DFT-HSE06 gives the strontium silver lead chloride SrAg2PbCl6 (space group R-3, No. 148) a lattice parameter a of 7.167 Å, a c of 20.29 Å, a mass density of 3.993 g/cm^3, an average nearest-neighbor distance of 2.715 Å, a minimum distance from Cl to its nearest neighbors of 2.668 Å and a longest Cl–neighbour distance in the first coordination sphere of 3.028 Å. rVV10 gives ZnPb2I6 (space group C2/m) a volume per atom of 40.0 A^3/atom. DFT-PBEsol gives GaInPSb (space group Pmm2, No. 25) a ΔE_f of -0.12 eV per atom. HISS gives the aluminum nickel silicide Al2NiSi (space group P6_3/mmc, No. 194) (same cell size and shape as Mg2NiSi) an average DOS within approximately ±0.2 eV of the Fermi level of 0.462 states/eV per atom.